DFT results

With r2SCAN + a Boltzmann size-effect model, we obtain for B31 RhSi (single-crystalline, (010) top surface, I ∥ [100], specularity parameter p = 0 at all surfaces) (remark: not checked against measurements; its bulk resistivity comes from a calculation that missed its lab check) a thin-film resistivity at 295 K and 5 nm thickness of 450 μΩ·cm, a thin-film resistivity at 295 K and 10 nm thickness of 346 μΩ·cm and a thin-film resistivity at 295 K and 20 nm thickness of 294 μΩ·cm.

Calculations on NbRh (Pmma) (single-crystalline, (111) top surface, I ∥ [011̄], specularity parameter p = 0 at all surfaces) with PBEsol + a Boltzmann size-effect model (remark: not checked against measurements; its bulk resistivity comes from a calculation that missed its lab check; the lattice has imaginary phonons at 295 K in one or more functionals) yield a thin-film resistivity at 295 K and 5 nm thickness of 35.4 μΩ·cm, a thin-film resistivity at 295 K and 10 nm thickness of 31.0 μΩ·cm and a thin-film resistivity at 295 K and 20 nm thickness of 28.9 μΩ·cm.

Calculations on Au₂Ga₂In (P6₃/mmc) (single-crystalline, (101̄0) top surface, I ∥ [1̄21̄0], specularity parameter p = 0 at all surfaces) with r2SCAN + a Boltzmann size-effect model (remark: not checked against measurements; its bulk resistivity comes from a calculation that missed its lab check) yield a thin-film resistivity at 295 K and 5 nm thickness of 19.0 μΩ·cm, a thin-film resistivity at 295 K and 10 nm thickness of 14.6 μΩ·cm and a thin-film resistivity at 295 K and 20 nm thickness of 12.1 μΩ·cm.

Calculations on AlB2-type B₂Mg ((101̄0) single crystal, in-plane transport perpendicular to [1̄21̄0], fully diffuse surface scattering (p = 0)) with r2SCAN + a Boltzmann size-effect model (remark: not checked against measurements; its bulk resistivity comes from a calculation that missed its lab check) yield a thin-film resistivity at 295 K and 5 nm thickness of 15.8 μΩ·cm, a thin-film resistivity at 295 K and 10 nm thickness of 11.4 μΩ·cm and a thin-film resistivity at 295 K and 20 nm thickness of 8.79 μΩ·cm.

With r2SCAN + a Boltzmann size-effect model, we obtain for CaPd₅ (P6/mmm) (single-crystalline, (112̄0) top surface, I ∥ [0001], specularity parameter p = 0 at all surfaces) (remark: not checked against measurements; its bulk resistivity comes from a calculation that missed its lab check) a thin-film resistivity at 295 K and 5 nm thickness of 21.0 μΩ·cm, a thin-film resistivity at 295 K and 10 nm thickness of 18.7 μΩ·cm and a thin-film resistivity at 295 K and 20 nm thickness of 17.4 μΩ·cm.

Calculations on tetragonal YC2 (I4/mmm) ((001) top surface, current in that plane and perpendicular to [100], single crystal with fully diffuse surfaces) with r2SCAN + a Boltzmann size-effect model (remark: not checked against measurements; its bulk resistivity comes from a calculation that missed its lab check) yield a thin-film resistivity at 295 K and 5 nm thickness of 30.4 μΩ·cm, a thin-film resistivity at 295 K and 10 nm thickness of 24.0 μΩ·cm and a thin-film resistivity at 295 K and 20 nm thickness of 20.6 μΩ·cm.

With r2SCAN + a Boltzmann size-effect model, we obtain for BeCu (Pm3̄m) ((110) single crystal, in-plane transport perpendicular to [001], fully diffuse surface scattering (p = 0)) (remark: not checked against measurements; its bulk resistivity comes from a calculation that missed its lab check) a thin-film resistivity at 295 K and 5 nm thickness of 9.34 μΩ·cm, a thin-film resistivity at 295 K and 10 nm thickness of 6.88 μΩ·cm and a thin-film resistivity at 295 K and 20 nm thickness of 5.39 μΩ·cm.

With r2SCAN + a Boltzmann size-effect model, we obtain for V2B3 (Cmcm) ((111) top surface, current in that plane and perpendicular to [10-1], single crystal with fully diffuse surfaces) (remark: not checked against measurements; its bulk resistivity comes from a calculation that missed its lab check) a thin-film resistivity at 295 K and 5 nm thickness of 28.7 μΩ·cm, a thin-film resistivity at 295 K and 10 nm thickness of 22.8 μΩ·cm and a thin-film resistivity at 295 K and 20 nm thickness of 19.6 μΩ·cm.

With r2SCAN + a Boltzmann size-effect model, we obtain for 6R-CaSi₂ (single-crystalline, (101̄0) top surface, I ∥ [1̄21̄0], specularity parameter p = 0 at all surfaces) (remark: not checked against measurements; its bulk resistivity comes from a calculation that missed its lab check) a thin-film resistivity at 295 K and 5 nm thickness of 65.5 μΩ·cm, a thin-film resistivity at 295 K and 10 nm thickness of 47.6 μΩ·cm and a thin-film resistivity at 295 K and 20 nm thickness of 37.3 μΩ·cm.

With r2SCAN + SOC + a Boltzmann size-effect model, we obtain for LiPd (P6̄m2) (grain-boundary-free, perfectly rough surfaces (p = 0), orientationally averaged) (remark: not checked against measurements; its bulk resistivity comes from a calculation that missed its lab check) a thin-film resistivity at 295 K and 5 nm thickness of 20.5 μΩ·cm, a thin-film resistivity at 295 K and 10 nm thickness of 13.2 μΩ·cm, a thin-film resistivity at 295 K and 20 nm thickness of 9.10 μΩ·cm and a thin-film resistivity at 295 K and 50 nm thickness of 6.36 μΩ·cm.

With r2SCAN + a Boltzmann size-effect model, we obtain for AlB2-type B₂Ta (P6/mmm) ((101̄1) single crystal, in-plane transport perpendicular to [1̄21̄0], fully diffuse surface scattering (p = 0)) (remark: not checked against measurements; its bulk resistivity comes from a calculation that missed its lab check) a thin-film resistivity at 295 K and 5 nm thickness of 16.7 μΩ·cm, a thin-film resistivity at 295 K and 10 nm thickness of 14.0 μΩ·cm and a thin-film resistivity at 295 K and 20 nm thickness of 12.6 μΩ·cm.

Calculations on C49 Si₂Zr (grain-boundary-free, perfectly rough surfaces (p = 0), orientationally averaged) with r2SCAN + a Boltzmann size-effect model (remark: not checked against measurements; its bulk resistivity comes from a calculation that missed its lab check) yield a thin-film resistivity at 295 K and 5 nm thickness of 46.6 μΩ·cm, a thin-film resistivity at 295 K and 10 nm thickness of 33.9 μΩ·cm, a thin-film resistivity at 295 K and 20 nm thickness of 26.9 μΩ·cm and a thin-film resistivity at 295 K and 50 nm thickness of 22.6 μΩ·cm.

With r2SCAN + a Boltzmann size-effect model, we obtain for Ti3AlC2 (P63/mmc) ((11-20) top surface, current along [1-100], single crystal with fully diffuse surfaces) (remark: not checked against measurements; its bulk resistivity comes from a calculation that missed its lab check) a thin-film resistivity at 295 K and 5 nm thickness of 23.2 μΩ·cm, a thin-film resistivity at 295 K and 10 nm thickness of 18.4 μΩ·cm and a thin-film resistivity at 295 K and 20 nm thickness of 15.4 μΩ·cm.

With r2SCAN + a Boltzmann size-effect model, we obtain for ZrIr (Cmcm) ((111) top surface, current in that plane and perpendicular to [10-1], single crystal with fully diffuse surfaces) (remark: not checked against measurements; its bulk resistivity comes from a calculation that missed its lab check) a thin-film resistivity at 295 K and 5 nm thickness of 94.7 μΩ·cm, a thin-film resistivity at 295 K and 10 nm thickness of 70.0 μΩ·cm and a thin-film resistivity at 295 K and 20 nm thickness of 55.8 μΩ·cm.

With r2SCAN + a Boltzmann size-effect model, we obtain for LuGe2 (Cmcm) ((111) top surface, current along [10-1], single crystal with fully diffuse surfaces) (remark: not checked against measurements; its bulk resistivity comes from a calculation that missed its lab check) a thin-film resistivity at 295 K and 5 nm thickness of 28.4 μΩ·cm, a thin-film resistivity at 295 K and 10 nm thickness of 23.8 μΩ·cm and a thin-film resistivity at 295 K and 20 nm thickness of 21.5 μΩ·cm.

With r2SCAN + a Boltzmann size-effect model, we obtain for CHf₂Pb (P6₃/mmc) (grain-boundary-free, perfectly rough surfaces (p = 0), orientationally averaged) (remark: not checked against measurements; its bulk resistivity comes from a calculation that missed its lab check) a thin-film resistivity at 295 K and 5 nm thickness of 46.8 μΩ·cm, a thin-film resistivity at 295 K and 10 nm thickness of 36.3 μΩ·cm, a thin-film resistivity at 295 K and 20 nm thickness of 30.8 μΩ·cm and a thin-film resistivity at 295 K and 50 nm thickness of 27.6 μΩ·cm.

Calculations on antifluorite PRh₂ (single-crystalline, (110) top surface, I ∥ [11̄0], specularity parameter p = 0 at all surfaces) with r2SCAN + a Boltzmann size-effect model (remark: not checked against measurements; its bulk resistivity comes from a calculation that missed its lab check) yield a thin-film resistivity at 295 K and 5 nm thickness of 11.2 μΩ·cm, a thin-film resistivity at 295 K and 10 nm thickness of 7.86 μΩ·cm and a thin-film resistivity at 295 K and 20 nm thickness of 5.93 μΩ·cm.

Calculations on Al₂NiSc (Cmcm) ((001) single crystal, in-plane transport perpendicular to [100], fully diffuse surface scattering (p = 0)) with r2SCAN + a Boltzmann size-effect model (remark: not checked against measurements; its bulk resistivity comes from a calculation that missed its lab check) yield a thin-film resistivity at 295 K and 5 nm thickness of 29.1 μΩ·cm, a thin-film resistivity at 295 K and 10 nm thickness of 25.3 μΩ·cm and a thin-film resistivity at 295 K and 20 nm thickness of 23.1 μΩ·cm.

Calculations on B2 AuZn ((111) single crystal, in-plane transport perpendicular to [101̄], fully diffuse surface scattering (p = 0)) with r2SCAN + a Boltzmann size-effect model (remark: not checked against measurements; its bulk resistivity comes from a calculation that missed its lab check; the phonons aren't converged; the lattice has imaginary phonons at 295 K in one or more functionals) yield a thin-film resistivity at 295 K and 5 nm thickness of 19.3 μΩ·cm, a thin-film resistivity at 295 K and 10 nm thickness of 14.8 μΩ·cm and a thin-film resistivity at 295 K and 20 nm thickness of 12.5 μΩ·cm.

With r2SCAN + SOC + a Boltzmann size-effect model, we obtain for Ti2Rh (I4/mmm) (averaged over orientations, single crystal with fully diffuse surfaces) (remark: not checked against measurements; its bulk resistivity comes from a calculation that missed its lab check) a thin-film resistivity at 295 K and 5 nm thickness of 25.4 μΩ·cm, a thin-film resistivity at 295 K and 10 nm thickness of 18.3 μΩ·cm, a thin-film resistivity at 295 K and 20 nm thickness of 14.4 μΩ·cm and a thin-film resistivity at 295 K and 50 nm thickness of 12.0 μΩ·cm.

With r2SCAN + a Boltzmann size-effect model, we obtain for AlB2-type B₂Sc (P6/mmm) (single-crystalline, (101̄0) top surface, I ∥ [1̄21̄0], specularity parameter p = 0 at all surfaces) (remark: not checked against measurements; its bulk resistivity comes from a calculation that missed its lab check) a thin-film resistivity at 295 K and 5 nm thickness of 17.7 μΩ·cm, a thin-film resistivity at 295 K and 10 nm thickness of 13.1 μΩ·cm and a thin-film resistivity at 295 K and 20 nm thickness of 10.6 μΩ·cm.

With RPBE + a Boltzmann size-effect model, we obtain for ZrSi2-type HfSi₂ (grain-boundary-free, perfectly rough surfaces (p = 0), orientationally averaged) (remark: not checked against measurements; its bulk resistivity comes from a calculation that missed its lab check) a thin-film resistivity at 295 K and 5 nm thickness of 48.3 μΩ·cm, a thin-film resistivity at 295 K and 10 nm thickness of 36.1 μΩ·cm, a thin-film resistivity at 295 K and 20 nm thickness of 29.5 μΩ·cm and a thin-film resistivity at 295 K and 50 nm thickness of 25.5 μΩ·cm.

Calculations on ε-CoSi ((110) single crystal, in-plane transport perpendicular to [001], fully diffuse surface scattering (p = 0)) with r2SCAN + a Boltzmann size-effect model (remark: not checked against measurements; its bulk resistivity comes from a calculation that missed its lab check; leaves out conduction by topological surface states) yield a thin-film resistivity at 295 K and 5 nm thickness of 187 μΩ·cm, a thin-film resistivity at 295 K and 10 nm thickness of 136 μΩ·cm and a thin-film resistivity at 295 K and 20 nm thickness of 106 μΩ·cm.

Calculations on CaCu₂Si₂ (I4/mmm) ((100) single crystal, in-plane transport perpendicular to [010], fully diffuse surface scattering (p = 0)) with r2SCAN + a Boltzmann size-effect model (remark: not checked against measurements; its bulk resistivity comes from a calculation that missed its lab check) yield a thin-film resistivity at 295 K and 5 nm thickness of 14.3 μΩ·cm, a thin-film resistivity at 295 K and 10 nm thickness of 10.9 μΩ·cm and a thin-film resistivity at 295 K and 20 nm thickness of 8.93 μΩ·cm.

With r2SCAN + a Boltzmann size-effect model, we obtain for L12 Rh₃Ti (single-crystalline, (111) top surface, I ∥ [101̄], specularity parameter p = 0 at all surfaces) (remark: not checked against measurements; its bulk resistivity comes from a calculation that missed its lab check) a thin-film resistivity at 295 K and 5 nm thickness of 19.7 μΩ·cm, a thin-film resistivity at 295 K and 10 nm thickness of 15.8 μΩ·cm and a thin-film resistivity at 295 K and 20 nm thickness of 13.8 μΩ·cm.

Calculations on breithauptite (NiSb) ((101̄0) single crystal, in-plane transport perpendicular to [1̄21̄0], fully diffuse surface scattering (p = 0)) with r2SCAN + a Boltzmann size-effect model (remark: not checked against measurements; its bulk resistivity comes from a calculation that missed its lab check) yield a thin-film resistivity at 295 K and 5 nm thickness of 20.8 μΩ·cm, a thin-film resistivity at 295 K and 10 nm thickness of 15.4 μΩ·cm and a thin-film resistivity at 295 K and 20 nm thickness of 12.3 μΩ·cm.

Calculations on L12 Rh₃Sc (grain-boundary-free, perfectly rough surfaces (p = 0), orientationally averaged) with r2SCAN + SOC + a Boltzmann size-effect model (remark: not checked against measurements; its bulk resistivity comes from a calculation that missed its lab check) yield a thin-film resistivity at 295 K and 5 nm thickness of 23.3 μΩ·cm, a thin-film resistivity at 295 K and 10 nm thickness of 19.3 μΩ·cm, a thin-film resistivity at 295 K and 20 nm thickness of 17.3 μΩ·cm and a thin-film resistivity at 295 K and 50 nm thickness of 16.0 μΩ·cm.

With r2SCAN + a Boltzmann size-effect model, we obtain for LaPd₂Si₂ (I4/mmm) (single-crystalline, (111) top surface, I ∥ [11̄0], specularity parameter p = 0 at all surfaces) (remark: not checked against measurements; its bulk resistivity comes from a calculation that missed its lab check) a thin-film resistivity at 295 K and 5 nm thickness of 38.4 μΩ·cm, a thin-film resistivity at 295 K and 10 nm thickness of 31.7 μΩ·cm and a thin-film resistivity at 295 K and 20 nm thickness of 28.2 μΩ·cm.

With r2SCAN + a Boltzmann size-effect model, we obtain for MgZn2-type LuOs₂ ((0001) single crystal, in-plane transport perpendicular to [112̄0], fully diffuse surface scattering (p = 0)) (remark: not checked against measurements; its bulk resistivity comes from a calculation that missed its lab check; the mean free path is too short for Boltzmann transport to be reliable) a thin-film resistivity at 295 K and 5 nm thickness of 130 μΩ·cm, a thin-film resistivity at 295 K and 10 nm thickness of 123 μΩ·cm and a thin-film resistivity at 295 K and 20 nm thickness of 120 μΩ·cm.

Calculations on Ru₂Si (Pnma) (grain-boundary-free, perfectly rough surfaces (p = 0), orientationally averaged) with r2SCAN + SOC + a Boltzmann size-effect model (remark: not checked against measurements; its bulk resistivity comes from a calculation that missed its lab check) yield a thin-film resistivity at 295 K and 5 nm thickness of 63.3 μΩ·cm, a thin-film resistivity at 295 K and 10 nm thickness of 55.4 μΩ·cm, a thin-film resistivity at 295 K and 20 nm thickness of 51.6 μΩ·cm and a thin-film resistivity at 295 K and 50 nm thickness of 49.5 μΩ·cm.

Calculations on Mg2Ni3P (R-3m) ((10-10) top surface, current along [-12-10], single crystal with fully diffuse surfaces) with r2SCAN + a Boltzmann size-effect model (remark: not checked against measurements; its bulk resistivity comes from a calculation that missed its lab check) yield a thin-film resistivity at 295 K and 5 nm thickness of 42.0 μΩ·cm, a thin-film resistivity at 295 K and 10 nm thickness of 33.5 μΩ·cm and a thin-film resistivity at 295 K and 20 nm thickness of 29.2 μΩ·cm.

With r2SCAN + a Boltzmann size-effect model, we obtain for PtPb (P63/mmc) ((10-10) top surface, current in that plane and perpendicular to [-12-10], single crystal with fully diffuse surfaces) (remark: not checked against measurements; its bulk resistivity comes from a calculation that missed its lab check) a thin-film resistivity at 295 K and 5 nm thickness of 50.3 μΩ·cm, a thin-film resistivity at 295 K and 10 nm thickness of 38.9 μΩ·cm and a thin-film resistivity at 295 K and 20 nm thickness of 32.7 μΩ·cm.